DFT results

vitreous GeO₂, one triplet O2 molecule, at one cell's lowest site, centred 2.96 Å from the nearest atom of the undisturbed glass, closest contact O to O 2.95 Å / PBE0-D3(BJ) on r2SCAN+rVV10 geometries (remark: not checked against measurements; a learned potential made the glass; the search can miss sites where the gas takes an electron or reacts) / solution energy (relative to the free gas, negative if bound): -0.18 eV